WTa3C4 in P-1, C2/m site ordering, fraction of unlike pairs = 42%
functional: PBE
mean atomic volume: 11 Å³ per atom

CoOsSb4 in P2/m, biaxially strained by +2% in the (001) plane
functional: LDA
a-axis lattice constant: 5.856 Å
unit-cell parameter b: 3.307 Å
c-axis lattice parameter: 6.434 Å
density ρ: 9.809 g/cm³
mean nearest-neighbor separation: 2.539 Å
minimum first-shell distance around Sb: 2.500 Å